First-principles data

## amorphous In-Ga oxide (In:Ga = 1:2), O atom (neighbours Ga at 1.86 Å (which has 4 O), Ga at 1.88 Å (4 O), In at 2.10 Å (6 O); 2.23 Å from the defect) at an O vacancy (charge 0; the missing O was bonded to 3 In and 1 Ga; nearest metals In at 1.7 Å, Ga at 2.1 Å, In at 2.3 Å, In at 2.4 Å and Ga at 3.0 Å)
HSE06 on r2SCAN geometries results
remark: such values missed their lab check; a learned potential made the glass
¹⁷O C_Q: 4.67 MHz
EFG asymmetry parameter η: 0.18

## In-Ga-Zn oxide (amorphous, 1:4:1 metal atomic ratio), O atom (bonded to 1 In and 2 Ga; 3.37 Å from the defect) at interstitial H (charge -1; as a hydroxyl; nearest metals Zn at 2.4 Å, Ga at 2.5 Å, Zn at 2.6 Å, Ga at 2.6 Å and In at 3.1 Å)
r²SCAN results
remark: such values missed their lab check; a learned potential made the glass; metals trap two of the electrons, and in HSE06 such forms are almost never as stable as charge +1; includes a lasting rearrangement of the glass
¹⁷O C_Q: 5.30 MHz
EFG asymmetry parameter η: 0.69

## amorphous oxide of Ga and Zn in the atomic ratio 1:2, O atom (bonded to 2 Ga and 1 Zn; 1.73 Å from the defect) at interstitial H (charge +1; as a hydroxyl; nearest metals Zn at 2.3 Å, Zn at 2.5 Å, Ga at 2.6 Å, Zn at 2.8 Å and Ga at 2.9 Å)
HSE06 on r2SCAN geometries results
remark: such values missed their lab check; a learned potential made the glass; includes a lasting rearrangement of the glass
¹⁷O C_Q: -4.16 MHz

## In-Ga-Zn oxide (amorphous, 1:1:2 metal atomic ratio), O atom (bonded to 2 Ga and 1 Zn; 3.72 Å from the defect) at interstitial H (charge +1; as a hydroxyl; nearest metals Zn at 2.4 Å, Zn at 2.6 Å, Zn at 2.8 Å, Ga at 2.9 Å and In at 3.0 Å)
HSE06 on r2SCAN geometries results
remark: such values missed their lab check; a learned potential made the glass; includes a lasting rearrangement of the glass
¹⁷O C_Q: 4.84 MHz

## amorphous oxide of In and Zn in the atomic ratio 1:5, O atom (bonded to 4 Zn; 3.34 Å from the defect) at an O vacancy (charge 0; the missing O was bonded to 2 In and 2 Zn; nearest metals In at 1.7 Å, Zn at 1.9 Å, Zn at 2.1 Å, In at 2.9 Å and Zn at 3.2 Å)
r²SCAN results
remark: such values missed their lab check; a learned potential made the glass; it may ionize in a larger cell
¹⁷O C_Q: -2.07 MHz
EFG asymmetry parameter η: 0.53

## amorphous oxide of Ga and Zn in the atomic ratio 1:1, O atom (bonded to 1 Ga and 2 Zn; 3.49 Å from the defect) at an O vacancy (charge 0; the missing O was bonded to 4 Zn; nearest metals Zn at 1.8 Å, Zn at 1.8 Å, Zn at 1.9 Å, Zn at 3.0 Å and Ga at 3.3 Å)
HSE06 on r2SCAN geometries results
remark: such values missed their lab check; a learned potential made the glass
¹⁷O C_Q: 4.10 MHz

## amorphous In-Ga-Zn oxide (In:Ga:Zn = 2:3:1), O atom (bonded to 2 In and 1 Ga; 3.45 Å from the defect) at interstitial H (charge -1; as a hydroxyl; nearest metals Ga at 2.5 Å, In at 2.7 Å, In at 2.8 Å, In at 3.0 Å and Ga at 3.0 Å)
r²SCAN results
remark: such values missed their lab check; a learned potential made the glass; it may ionize in a larger cell; metals trap two of the electrons, and in HSE06 such forms are almost never as stable as charge +1
¹⁷O C_Q: 5.46 MHz
EFG asymmetry parameter η: 0.19

## amorphous InGaZnO4 of low density (5.24 g/cm³), O atom (bonded to 2 In and 1 Ga; 3.05 Å from the defect) at an O vacancy with one H 2.3 Å away (charge +1; as H on metal; the missing O was bonded to 1 In, 1 Ga and 1 Zn; the metals nearest to the vacant site are In at 2.1 Å, Zn at 2.4 Å, Ga at 3.3 Å, In at 3.5 Å and Zn at 3.7 Å)
r²SCAN results
remark: such values missed their lab check; a learned potential made the glass; includes a lasting rearrangement of the glass
¹⁷O C_Q: 5.33 MHz
EFG asymmetry parameter η: 0.36

## amorphous oxide of Ga and Zn in the atomic ratio 2:1, O atom (bonded to 1 Ga and 2 Zn; to 1 Ga and 3 Zn without the defect; 2.48 Å from the defect) at an O vacancy holding one H (charge -1; as H on metal; the missing O was bonded to 2 Ga and 1 Zn; nearest metals Ga at 1.7 Å, Zn at 2.0 Å, Ga at 2.5 Å, Zn at 3.0 Å and Ga at 3.1 Å)
LAK on r2SCAN geometries results
remark: such values missed their lab check; a learned potential made the glass; metals trap two of the electrons
¹⁷O C_Q: 5.26 MHz

## amorphous Ga-Zn oxide (Ga:Zn = 5:1), O atom (bonded to 2 Ga and 1 Zn; 2.83 Å from the defect) at interstitial H (charge -1; as H on metal; nearest metals Ga at 1.6 Å, Zn at 2.2 Å, Zn at 2.8 Å, Ga at 2.9 Å and Ga at 3.0 Å)
LAK on r2SCAN geometries results
remark: such values missed their lab check; a learned potential made the glass; usually not the lowest form at this charge
¹⁷O C_Q: 4.73 MHz

## In-Ga-Zn oxide (amorphous, 3:2:1 metal atomic ratio), O atom (bonded to 3 In and 1 Ga; 3.00 Å from the defect) at an O vacancy holding one H (charge +1; as H on metal; the missing O was bonded to 1 In, 2 Ga and 1 Zn; nearest metals Ga at 1.9 Å, In at 2.4 Å, Zn at 2.5 Å, Ga at 2.6 Å and Ga at 3.5 Å)
LAK on r2SCAN geometries results
remark: such values missed their lab check; a learned potential made the glass
¹⁷O C_Q: 2.51 MHz

## amorphous oxide of In and Ga in the atomic ratio 1:1, O atom (bonded to 1 In and 2 Ga; 3.60 Å from the defect) at interstitial H (charge -1; as a hydroxyl; nearest metals In at 2.4 Å, Ga at 2.6 Å, In at 2.8 Å, Ga at 3.1 Å and Ga at 3.3 Å)
LAK on r2SCAN geometries results
remark: such values missed their lab check; a learned potential made the glass; metals trap two of the electrons, and in HSE06 such forms are almost never as stable as charge +1
¹⁷O C_Q: -5.88 MHz

## amorphous In-Zn oxide (In:Zn = 1:2), O atom (bonded to 2 In and 1 Zn; 2.80 Å from the defect) at an O vacancy with one H 2.6 Å away (charge -1; as H on metal; the missing O was bonded to 2 In and 1 Zn; the metals nearest to the vacant site are Zn at 1.7 Å, In at 1.7 Å, In at 1.9 Å, In at 3.2 Å and Zn at 3.7 Å)
r²SCAN results
remark: such values missed their lab check; a learned potential made the glass; metals trap two of the electrons, and in HSE06 such forms are almost never as stable as charge +1
¹⁷O C_Q: 5.72 MHz
EFG asymmetry parameter η: 0.72

## amorphous oxide of In and Zn in the atomic ratio 1:3, O atom (bonded to 4 Zn; 3.71 Å from the defect) at interstitial H (charge -1; as H on metal; nearest metals Zn at 1.6 Å, Zn at 2.4 Å, Zn at 2.4 Å, Zn at 2.7 Å and Zn at 3.2 Å)
LAK on r2SCAN geometries results
remark: such values missed their lab check; a learned potential made the glass; usually not the lowest form at this charge; includes a lasting rearrangement of the glass
¹⁷O C_Q: -2.05 MHz

## amorphous In-Ga-Zn oxide (In:Ga:Zn = 3:1:1), O atom (bonded to 1 In, 1 Ga and 1 Zn; 3.72 Å from the defect) at an O vacancy with one H 3.6 Å away (charge -1; as H on metal; the missing O was bonded to 2 In and 1 Zn; the metals nearest to the vacant site are In at 1.6 Å, In at 2.1 Å, In at 2.2 Å, Zn at 2.6 Å and Zn at 3.1 Å)
LAK on r2SCAN geometries results
remark: such values missed their lab check; a learned potential made the glass; it may ionize in a larger cell; metals trap two of the electrons, and in HSE06 such forms are almost never as stable as charge +1
¹⁷O C_Q: 3.93 MHz

## amorphous In-Ga-Zn oxide (In:Ga:Zn = 2:1:1), O atom (bonded to 2 In, 1 Ga and 1 Zn; 2.78 Å from the defect) at an O vacancy (charge +2; the missing O was bonded to 1 In and 2 Ga; nearest metals Ga at 1.7 Å, Ga at 2.2 Å, In at 2.3 Å, Zn at 3.1 Å and In at 3.3 Å)
LAK on r2SCAN geometries results
remark: such values missed their lab check; a learned potential made the glass; includes a lasting rearrangement of the glass
¹⁷O C_Q: 2.10 MHz